First-principles data

We ran r2SCAN-D4/SMD//B3LYP-D4 on the H3PO4-driven Si-O bond-breaking step of Si(CH3)2-O within the low-k organosilicate model ring Si(CH3)2O(SiH2O), in water (3 extra explicit H2O, [etchant] = 1 M, associative pathway) (remark: this method missed its lab check) and found that its ΔG‡ at 25 °C (maximum rise in G from the reactants or any prior minimum) is 49.5 kJ mol⁻¹ and its decadic logarithm of the Eyring–Polanyi rate per bond in s⁻¹ at 25 °C with etchant at 1 mol dm⁻³ is 4.1.